CdSnO3 (Pca21) by MACE-MPA-0 (machine-learned potential) -> energy of formation -1.49 eV per atom
IrNiSi2 (Pmn21) by GGA-PBEsol (remark: doubtful: it includes the strain energy of another functional's geometry) -> energy of formation -0.67 eV per atom
In5AlN2Sb4 (P3m1) by GGA-PBE -> energy of formation 0.21 eV per atom
SnMoSSe3 (P3m1) by GGA-PBEsol (remark: doubtful: it includes the strain energy of another functional's geometry) -> energy of formation -0.34 eV per atom
ScGe2SbTe5 (P3m1) by DFT-LDA (remark: doubtful: it includes the strain energy of another functional's geometry) -> energy of formation -0.35 eV per atom
Sb2AlAs3 (P3m1) by DFT-LDA -> energy of formation 0.06 eV per atom
Sn4Au (Ccce) by PET-MAD-S 1.6 (machine-learned potential) -> energy of formation 0.03 eV per atom [experiment: Sn4Au (η, PtSn4 type, Aea2): formation enthalpy -39.5 kJ/mol]
MgGa2O4 (I4/mmm) by SevenNet-l3i5 (machine-learned potential) -> energy of formation -1.35 eV per atom
PtFeB2 (Amm2) by PET-OMat-S (machine-learned potential) -> energy of formation -0.08 eV per atom
In2GaSb3 (Imm2) by DFT-LDA -> energy of formation -0.09 eV per atom
LiBiZr2O6 (Pmm2) by GGA-PBEsol -> energy of formation -2.65 eV per atom
Cd7Pt3 (Im-3m) by r²SCAN -> energy of formation -0.25 eV per atom
Hf2SiGeO8 (P2/m) by r²SCAN (remark: doubtful: it includes the strain energy of another functional's geometry) -> energy of formation -3.01 eV per atom
Sn3CGe2 (P3m1) by r²SCAN+SOC -> energy of formation 0.49 eV per atom
rock-salt chromium(III) nitride (Fm-3m) by r²SCAN (remark: not the ground state; doubtful) -> energy of formation -0.75 eV per atom [experiment: formation enthalpy -29.8 kcal/mol (298 K)]
ScInAlN3 (P3m1) by MACE-MPA-0 (machine-learned potential) -> energy of formation -0.91 eV per atom